Simulation summary

Formula, Symmetry, Functional, Remark, top zone-centre optical mode [cm-1]
LiAgSr₂Te₂F₂, "P4̄m2, no. 115", PET-MAD-S 1.6 (machine-learned potential), without LO-TO splitting, 322
Sc₂MnAgC, "P4/mmm, no. 123", DFT (r2SCAN), not the ground state; doubtful; without LO-TO splitting, 622
MnHfSb₂, "P3̄m1, no. 164", hybrid DFT (HSE06), without LO-TO splitting, 184
ZrNbMnFe, "F4̄3m, no. 216", DFT (r2SCAN), without LO-TO splitting, 254
Ba₂TaO₄, "I4/mmm, no. 139", MACE-MPA-0 (machine-learned potential), without LO-TO splitting, 464
Zr₂CoZn, "P4/mmm, no. 123", DFT (PBEsol), not the ground state; doubtful; without LO-TO splitting, 221
Fe4CoPd2Ni, P4/mmm, MACE-MPA-0 (machine-learned potential), without LO-TO splitting, 217
TaZr₄W₅, "P4/mmm, no. 123", DFT (PBEsol), without LO-TO splitting, 211
C6H18B3Cl6N3Pb3, R3c, rVV10, without LO-TO splitting, 3397
In4AuSb5, R-3m, PET-MAD-S 1.6 (machine-learned potential), without LO-TO splitting, 126
Sc5Ag4Cd, P4/mmm, PET-OMat-S (machine-learned potential), without LO-TO splitting, 200
CsCuGeF₆, "P312, no. 149", PET-MAD-S 1.6 (machine-learned potential), without LO-TO splitting, 585